Computed values

We ran DFT-HSE06 on a defect pair of an interstitial Li atom and Hf-site Lu in monoclinic hafnium oxide (charge +1, spin 1/2, about C1 symmetry, nucleus: O with 2 Hf at 2.14 to 2.16 Å and 1 Lu at 2.31 Å, with the most spin) and found that its integrated p spin density inside the atomic PAW sphere is 0.628 electrons.
When a defect pair of an Al monovacancy and Al-site Zn in wurtzite aluminum nitride [P6₃mc, no. 186] (charge -1, spin 3/2, about Cs symmetry, nucleus: N with 2 Al at 1.83 to 1.84 Å and 1 Zn at 1.97 Å, with the most spin) is calculated with DFT-HSE06, the integrated p spin density inside the atomic PAW sphere is 0.505 electrons.
When Al-site Au in alpha-alumina (charge -1, spin 1/2, about C1 symmetry, nucleus: O with 3 Al at 1.82 to 1.96 Å and 1 Au at 2.26 Å, 2.26 Å from the atom with the most spin) is calculated with DFT-HSE06, the integrated p spin density inside the atomic PAW sphere is 0.088 electrons.
When a defect pair of Zr-site Mg and O-site F in monoclinic zirconia [P2₁/c, no. 14] (charge 0, spin 1/2, on the O site with 3 Zr at a mean 2.09 Å, about C1 symmetry, nucleus: O with 3 Zr at 2.05 to 2.21 Å, 2.66 Å from the atom with the most spin) is calculated with DFT-HSE06 (remark: this charge is never the stable one), the integrated p spin density inside the atomic PAW sphere is 0.053 electrons.
When Hf-site Y in zircon-type hafnium silicate (charge 0, spin 1/2, about C1 symmetry, nucleus: O with 1 Si at 1.66 Å and 2 Hf at 2.11 to 2.82 Å, with the most spin) is calculated with DFT-HSE06 (remark: the defect's images may have set the spin's place), the integrated p spin density inside the atomic PAW sphere is 0.477 electrons.